| formula | space group | case | theory | remark | result |
|---|---|---|---|---|---|
| GaSb | - | W interstitial defect | DD-RSH-CAM | - | nearest-neighbour W–Ga distance, charge state +2 2.64 Å; nearest-neighbour W–Ga distance, charge state +1 2.60 Å; nearest-neighbour W–Ga distance, charge state 0 2.55 Å |
| reaction SiI* + H* → HI* + Si* on Si-terminated tetragonal MoSi2(112) precovered with 7.3 Si per nm² | - | A = 1.24 nm² | r²SCAN+rVV10//rev-vdW-DF2 | not checked against measurements; the surface itself rearranges; the layer rearranges into a lower form than its reference; an adsorbed state may be short-lived; the search may have missed a lower arrangement of the layer | reaction energy at infinite separation of the adsorbed species 1.27 eV |
| (Y, Al) co-substituted perovskite SrTiO₃ (1 Y on Sr sites and 1 Al on Ti sites per 8 formula units) | - | one stress-free quasi-random supercell, space group: P1, pseudocubic axes: a ≤ b ≤ c, single domain, temperature: 0 K, strain: fixed | PBEsol | the same calculation in r2SCAN+rVV10 missed its lab check; the cell is polar, so this may be a frozen ferroelectric's response; omits the quantum motion that keeps real SrTiO3 non-polar | minimum eigenvalue of the total (electronic + ionic) dielectric tensor 80.8; intermediate principal component of the diagonalized static dielectric tensor 112; largest principal component of the total (electronic + ionic) static dielectric tensor 186 |
| gas-phase reaction Zr(CF3)(OMe)3 → Zr(OMe)3 + CF3 | - | - | a collision-limit estimate on ωB97M(2)//PBE0-D3(BJ) | not checked against measurements | log10(k∞,max/s⁻¹) at 200 °C -14.9; log10(k∞,max/s⁻¹) at 300 °C -8.8; log10(k∞,max/s⁻¹) at 400 °C -4.5 |
| H_i defect in amorphous In-Ga-Zn oxide, cation ratio In:Ga:Zn = 3:1:2 | - | N = 168 atoms, sample 2 | HSE06 | a learned potential made the glass; the activation energy is too high, to judge by measurements; the highest saddle's energy is only estimated | percolation barrier for migration, referenced to the deepest site, charge +1 1.51 eV |
| GaN | P63mc | slip by 1/3[1-100] on (0001), in the glide set, under 2% tensile biaxial strain in the plane | r2SCAN | not checked against measurements | unstable stacking energy, atoms relaxed only perpendicular to the fault plane 1706 mJ/m²; normalized displacement at the GSFE curve maximum, with atoms relaxed only normal to the fault plane 0.5; ideal shear strength (atoms relaxed only normal to the slip plane) 29.06 GPa; generalized stacking fault energy (GSFE) at the end of the slip path, relaxed only normal to the fault plane 62.0 mJ/m² |
| gaseous Ga(SH)3 | - | name: tris(sulfanyl)gallium | ωB97X-D3(BJ) | - | Hirshfeld charge on Ga 0.38 e; Hirshfeld fragment charge per hydrosulfido ligand -0.13 e |
| anatase-phase TiO₂ with 1 Ti replaced by Zn and 2 O replaced by F in a cell of 8 formula units | - | energetically most favorable arrangement found, stress-free cell (P-42m) | r²SCAN+rVV10 | not checked against measurements | min. lattice const. 3.802 Å; second-longest lattice constant 3.802 Å; length of the longest unit-cell vector 9.542 Å; V/f.u. 34.49 Å3; largest atomic shift from an ideal position 0.24 Å |
| reaction HBr* → Br* + H* on N-terminated ε-TaN(10-11) | - | - | rev-vdW-DF2 | this method missed its lab check; the saddle is mainly another motion than the bond's breaking | forward barrier Ea,fwd, referenced to the adsorbed reactant 0.13 eV; transition-state level on the energy profile, with the gas-phase reactant as zero -0.72 eV |
| H-terminated Ge(110) except at the reaction site | - | reaction SiH3Cl(g) → SiH2Cl* + H* (dissociative adsorption) at two bonded surface atoms (bare Ge and bare Ge), surface supercell of 1.36 nm² | transition-state theory on HSE06-D3(BJ)//r²SCAN+rVV10 | r2SCAN+rVV10 missed its lab check on barriers | base-10 logarithm of the per-site rate (s⁻¹, per free site) of barrier crossing from the gas at 1 Torr and 300 °C -0.1; base-10 logarithm of the per-site rate (s⁻¹, per free site) of barrier crossing from the gas at 1 Torr and 400 °C 0.1; base-10 logarithm of the per-site rate (s⁻¹, per free site) of barrier crossing from the gas at 1 Torr and 500 °C 0.3; log10[k(300 °C)/s⁻¹], starting from the adsorbed state 6.3; log10[k(400 °C)/s⁻¹], starting from the adsorbed state 7.1; log10[k(500 °C)/s⁻¹], starting from the adsorbed state 7.7 |
| beta-N₄Si₃ | - | N antisite on the Si site, spin state with total moment 1 μB for defect charge +2 and 0 μB for defect charge +1 | DD-r²SCAN | a lower electronic state was found; one vibration describes it poorly; from an extrapolated curve; such barriers missed their lab check, and real ones can be far lower | hole capture barrier from Marcus theory (initial charge state +1) 0.09 eV |
| gas-phase reaction Rh(C2H4)2Cp → Rh(C2H4)Cp + C2H4 | - | - | r²SCAN-D4//PBE0-D3(BJ) | not checked against measurements | reaction enthalpy at 298 K 180.9 kJ/mol |
| CSi | P6₃mc, No. 186 | one Te atom replacing Si at a (6,2) stacking fault (double Shockley type) on the (0001) plane, 4H polytype, Zhdanov stacking sequence running towards the silicon face, in the 0 charge state | r²SCAN (VASP) | not checked against measurements; the charge may not stay on the guest; a lower structure may be missing | segregation energy at the site closest to the fault plane (relative to the bulk hexagonal site, negative if bound) -0.471 eV |
| cyclo[CH2CH2CH2CH2CHCH] adsorbed on Si-terminated C49-TiSi2(021) (axes a < c < b) | - | - | detailed balance with unit sticking on optB88-vdW//rev-vdW-DF2 | the same calculation in rev-vdW-DF2 missed its lab check on binding energies | log10 k_des(200 °C) in s⁻¹ 6.0; log10 k_des(300 °C) in s⁻¹ 8.0; log10 k_des(400 °C) in s⁻¹ 9.5 |
| Sn-substituted Pca2₁ ZrO₂, 3.12% of cation sites | - | unstressed, a single quasi-random Zr₃₁SnO₆₄ supercell, uniform P reversal in which polar and spacer layers trade places | r²SCAN+rVV10 | the band's highest image may be no saddle; another path to the same state is lower | volume per cation at the transition state 36.79 Å3; calculated band gap Eg (at the transition state) 4.7 eV |
| Ni adatom on Ni/Si-terminated fluorite NiSi2(331) | - | non-reconstructed surface, lowest-γ termination | RPBE + transition-state theory with r²SCAN vibrations | the same calculation in r2SCAN missed its lab check on pure metals' adatoms; a lower path may exist; this ideal face wouldn't be stable in equilibrium | lg D_defect (D in cm²/s, 300 °C, ⊥ [-110]) -18.9 |
| La on Al's site in a stack of amorphous Al2O3 between Mo(110) electrodes | - | 5.6 Å from the electrode's outer plane at interface 1, in the amorphous Al2O3, at a site bonded to 4 O, 8.9×10¹³ per cm² | r2SCAN | one site in one model; includes a wider rearrangement of the stack; not checked against measurements | formation energy at the electrode's Fermi level (against double hcp La and fcc Al) -1.43 eV |
| amorphous InGaZnO₄ with a low mass density of 4.75 g cm⁻³ | - | Zn atom (bonded to 4 O; 2.04 Å from the defect) at an O vacancy holding one H (charge +1; as H on metal; the missing O was bonded to 2 Ga and 1 Zn; nearest metals Zn at 2.0 Å, Ga at 2.5 Å, Ga at 3.3 Å, In at 3.6 Å and In at 3.7 Å) | LAK on r²SCAN geometries | such values missed their lab check; a learned potential made the glass; includes a lasting rearrangement of the glass | C_Q(⁶⁷Zn) -32.2 MHz |
| amorphous Si₄₀O₇₀ (SiOₓ, x = 1.75) | - | reaction Si-O + HF → Si-F + H-O of one molecule with one Si-O bond, at a typical bond of length 1.63 Å, where the Si under attack has 3 O and 1 Si neighbors and the departing O has 2 Si, at 147° to the bond | PBE0-D3(BJ) on r²SCAN+rVV10 geometries | the glass is a bond-switching model; the attacked bond doesn't fully break | calculated Eg(Γ) at the transition state 6.47 eV; calculated zone-center band gap of the reacted supercell 6.38 eV |
| CoSi₂ | Fm-3m, No. 225 | Cl interstitial defect | RPBE + defect scattering theory | not checked against measurements; a host atom left its site as it relaxed; may depend on the cell's size | residual resistivity per atomic percent in the dilute limit 19.6 μΩ cm per at.% |
| amorphous In₃GaZn₂O₈ with an amorphous HfO₂ overlayer | - | Hf atom (bonded to 6 O at 2.00 to 2.23 Å; 0.1 Å into the amorphous HfO2 from the interface) in a stack | r²SCAN ΔSCF on HSE06 geometries | atoms' shifts narrowly missed their lab check; one small model of the interface; the frozen core made Hf's shifts 21% too large in test molecules | Hf 4f binding energy shift relative to the average inside the amorphous HfO₂ -0.15 eV |
| pristine NiAl (110) facet | - | surface Ni atom (bonded to 6 Al and 4 Ni, and to C of the adsorbate; 0.1 Å below the adsorbate-free surface's top heavy atom) beside intact adsorbed COS, adsorbate coverage of 1.08 per nm² | RPBE ΔSCF on r²SCAN+rVV10 geometries | its lab check passed, but had no case like this; at best metastable, as a reacted form is lower | Ni 2p3/2 XPS peak position on a Fermi-referenced binding-energy scale calibrated with one measured line 853.04 eV; ΔBE(Ni 2p3/2) vs. the substrate peak 0.17 eV |
| CO on fluorinated TiO₂(101) (anatase) carrying 5.2 terminal F and 5.2 bridging F per square nanometre | - | molecular adsorption, coverage 0.86 nm⁻² | rev-vdW-DF2//r²SCAN+rVV10 | not checked against measurements | adsorption energy (negative if bound) -0.11 eV |
| alpha-cristobalite SiO₂ (101) surface carrying 4.9 × 10¹⁴ single silanols/cm² | - | loss peak (mostly the O-H stretch of weakly hydrogen-bonded OH bonded to Si; the lower in wavenumber of 2 such) in the infrared difference spectrum (after less before, reacting groups only, field normal to the surface, 20 cm-1 line width) of the step O-MoCl4* + H2O → O-MoCl3(OH)* + HCl (earlier: MoCl5 binds at O-H and loses Cl as HCl), simulation cell of 1.6 nm² | r²SCAN+rVV10 | such values missed their lab check in r2SCAN+rVV10; the product may have lower forms | harmonic vibrational frequency 3633 1/cm |